- Zn2SiTe4 (I-42m): a fit to the RPA's screening (on r²SCAN's bands) inverse range of the screening 1.17 Å⁻¹
- tetragonal ordered Cd$_{0.75}$Zn$_{0.25}$Te (I$\bar{4}$2m): a fit to the RPA's screening (on r²SCAN's bands) inverse range of the screening 1.15 Å⁻¹
- Mg2ZnAs2 (P3m1): a fit to the RPA's screening (on r²SCAN's bands) inverse range of the screening 1.20 Å⁻¹
- monoclinic P$_2$Cl$_4$ (P2$_1$/c): a fit to the RPA's screening (on r²SCAN's bands) inverse range of the screening 1.21 Å⁻¹
- orthorhombic NaSCN (Pnma): a fit to the RPA's screening (on r²SCAN's bands) inverse range of the screening 1.24 Å⁻¹
- tetragonal Li$_2$SrSnSe$_4$ (I$\bar{4}$2m): a fit to the RPA's screening (on r²SCAN's bands) inverse range of the screening 1.16 Å⁻¹
- monoclinic CdSiAsP (Cc): a fit to the RPA's screening (on r²SCAN's bands) inverse range of the screening 1.22 Å⁻¹
- cubic Sc$_2$Ge$_2$O$_7$ (Fd$\bar{3}$m): a fit to the RPA's screening (on r²SCAN's bands) inverse range of the screening 1.48 Å⁻¹
- rhombohedral ordered Ba$_{0.6}$Sr$_{0.4}$Cl$_2$ (R$\bar{3}$m): a fit to the RPA's screening (on r²SCAN's bands) inverse range of the screening 1.27 Å⁻¹
- lithium niobite (LiNbO$_2$): a fit to the RPA's screening (on r²SCAN's bands) inverse range of the screening 1.43 Å⁻¹
- cubic Ca$_3$SbP (Pm$\bar{3}$m): a fit to the RPA's screening (on r²SCAN's bands) inverse range of the screening 1.12 Å⁻¹
- monoclinic CdZn$_2$Te$_3$ (Cc): a fit to the RPA's screening (on r²SCAN's bands) inverse range of the screening 1.16 Å⁻¹
- monoclinic Zn$_2$GeSiN$_4$ (P2$_1$): a fit to the RPA's screening (on r²SCAN's bands) inverse range of the screening 1.43 Å⁻¹
- rhombohedral ZnAl$_4$As$_4$Se (R3m): a fit to the RPA's screening (on r²SCAN's bands) inverse range of the screening 1.18 Å⁻¹
- hexagonal SrIn$_2$P$_2$ (P6$_3$/mmc): a fit to the RPA's screening (on r²SCAN's bands) inverse range of the screening 1.20 Å⁻¹
- beta-NaFeO2-type LiInS$_2$: a fit to the RPA's screening (on r²SCAN's bands) inverse range of the screening 1.19 Å⁻¹